Simulation summary

Crystal  Case  Theory  Remark  Result
C(CH2CH3)CH2CH2CH2CH2CH2 ring adsorbed on Mo(111)  -  RPBE//rev-vdW-DF2  the same calculation in rev-vdW-DF2 missed its lab check  formation energy with CH4(g) and H2(g) as reference states 7.63 eV
RuCl2(CO)* on Ru(0001)  -  optB88-vdW//rev-vdW-DF2  the same calculation in rev-vdW-DF2 missed its lab check; some starts fell apart, so it may be short-lived  ΔE_form, energy zero set by solid Ru and CH4, H2O, HCl and H2 gases -0.71 eV
surface vacancy on fcc Cu(331)  larger simulation cell, 180 sites, ideal bulk termination  PBEsol  not checked against measurements  formation energy, with the bulk as the reference state 0.36 eV
nitrogen substituting for oxygen in amorphous indium zinc oxide with In:Zn = 1:2  at an O site with original Zn–O bond lengths of 1.86, 1.90 and 1.90 Å, EF at the CBM, referenced to ½N2 and ½O2  HISS  a learned potential made the glass; not checked against measurements, and a related check on crystals missed; one site in one model  ΔEf (charge +1) 5.68 eV; ΔEf (charge -1) 4.05 eV